Crystal, Symmetry, Theory, Result
BeCd2ZnTe4, R3m, PBEsol, elastic tensor component C13 30.65 GPa; elastic tensor component C33 92.08 GPa; elastic tensor component C44 16.30 GPa; polycrystalline Poisson's ratio ν (Hill average) 0.321; polycrystalline longitudinal elastic wave velocity vl 3.531 km/s; isotropic aggregate VS 1.814 km/s
Be2HgCd2Se5, R3m, PBEsol, elastic tensor component C13 40.79 GPa; elastic tensor component C33 131.0 GPa; elastic tensor component C44 17.75 GPa; polycrystalline Poisson's ratio ν (Hill average) 0.341; polycrystalline longitudinal elastic wave velocity vl 3.748 km/s; isotropic aggregate VS 1.843 km/s
KNaCdSnS4, I-4, PBEsol, elastic tensor component C13 20.89 GPa; elastic tensor component C33 20.83 GPa; elastic tensor component C44 12.17 GPa; polycrystalline Poisson's ratio ν (Hill average) 0.333; polycrystalline longitudinal elastic wave velocity vl 3.449 km/s; isotropic aggregate VS 1.727 km/s
Al2CS, P-4m2, PBEsol, elastic tensor component C13 82.43 GPa; elastic tensor component C33 188.6 GPa; elastic tensor component C44 82.59 GPa; polycrystalline Poisson's ratio ν (Hill average) 0.262; polycrystalline longitudinal elastic wave velocity vl 8.780 km/s; isotropic aggregate VS 4.984 km/s
RuFeCaGe2, I-4m2, HSE06, elastic tensor component C13 69.09 GPa; elastic tensor component C33 184.8 GPa; elastic tensor component C44 63.17 GPa; largest on-site spin moment 3.023 Bohr magnetons; polycrystalline Poisson's ratio ν (Hill average) 0.258; polycrystalline longitudinal elastic wave velocity vl 5.404 km/s
Li6OTe2, P-3m1, PBEsol, elastic tensor component C13 20.66 GPa; elastic tensor component C33 52.66 GPa; elastic tensor component C44 25.96 GPa; polycrystalline Poisson's ratio ν (Hill average) 0.244; polycrystalline longitudinal elastic wave velocity vl 4.283 km/s; isotropic aggregate VS 2.493 km/s
AlNi2Nb, P4/mmm, HSE06, elastic tensor component C13 150.4 GPa; elastic tensor component C33 278.5 GPa; elastic tensor component C44 127.7 GPa; polycrystalline Poisson's ratio ν (Hill average) 0.304; polycrystalline longitudinal elastic wave velocity vl 6.317 km/s; isotropic aggregate VS 3.354 km/s
CaHgO2, P63/mmc, HSE06, elastic tensor component C13 50.13 GPa; elastic tensor component C33 258.3 GPa; elastic tensor component C44 5.47 GPa; polycrystalline Poisson's ratio ν (Hill average) 0.372
CrPbF6, R-3m, PBEsol, elastic tensor component C13 45.20 GPa; elastic tensor component C33 137.6 GPa; elastic tensor component C44 18.08 GPa; largest on-site spin moment 1.707 Bohr magnetons; polycrystalline Poisson's ratio ν (Hill average) 0.373; polycrystalline longitudinal elastic wave velocity vl 3.889 km/s
CuY2Te, R3m, PBEsol, "elastic tensor component C13 57.98 GPa; elastic tensor component C33 98.14 GPa; elastic tensor component C44 43.46 GPa; Drude plasma energy ħω_p averaged over directions 3.056 eV; intraband plasma energy for polarisation parallel to the basal plane 2.955 eV; bare c-axis plasma frequency ωp,c 3.249 eV"
MgLi2GeTe4, I-4, PBEsol, elastic tensor component C13 23.80 GPa; elastic tensor component C33 33.84 GPa; elastic tensor component C44 13.00 GPa; polycrystalline Poisson's ratio ν (Hill average) 0.349; polycrystalline longitudinal elastic wave velocity vl 3.017 km/s; isotropic aggregate VS 1.452 km/s
Zn2HgMgTe4, I-4, PBEsol, elastic tensor component C13 36.71 GPa; elastic tensor component C33 57.12 GPa; elastic tensor component C44 23.61 GPa; polycrystalline Poisson's ratio ν (Hill average) 0.327; polycrystalline longitudinal elastic wave velocity vl 3.391 km/s; isotropic aggregate VS 1.721 km/s
Ru3Cu2Ag, P3m1, PBEsol, elastic tensor component C13 119.4 GPa; elastic tensor component C33 346.7 GPa; elastic tensor component C44 67.93 GPa; largest on-site spin moment 0.194 Bohr magnetons; Drude plasma energy ħω_p averaged over directions 5.598 eV; intraband plasma energy for polarisation parallel to the basal plane 6.283 eV
TlAgSe2, R-3m, PBEsol, elastic tensor component C13 54.88 GPa; elastic tensor component C33 86.82 GPa; elastic tensor component C44 28.08 GPa; polycrystalline Poisson's ratio ν (Hill average) 0.353; polycrystalline longitudinal elastic wave velocity vl 3.325 km/s; isotropic aggregate VS 1.584 km/s
TaVP2, P-3m1, PBEsol, elastic tensor component C13 170.0 GPa; elastic tensor component C33 392.7 GPa; elastic tensor component C44 233.2 GPa; Drude plasma energy ħω_p averaged over directions 3.252 eV; intraband plasma energy for polarisation parallel to the basal plane 3.295 eV; mean ρ0 × λ over crystal directions 16.09 10⁻¹⁶ Ω m²
Zn2La2AsSbO2, P4mm, GAM, elastic tensor component C13 28.29 GPa; elastic tensor component C33 69.36 GPa; elastic tensor component C44 17.28 GPa; polycrystalline Poisson's ratio ν (Hill average) 0.277; polycrystalline longitudinal elastic wave velocity vl 3.778 km/s; isotropic aggregate VS 2.100 km/s